* 4H-SiC, Fᵢ center, 4H polytype, charge state +1: PBEsol minimum fluorine–carbon separation r_min 1.49 Å, minimum fluorine–silicon separation r_min 1.71 Å, interatomic distance r_F–C (2nd nearest C) 2.28 Å, distance from F to each of its 2nd to 3rd closest Si neighbors 2.41 Å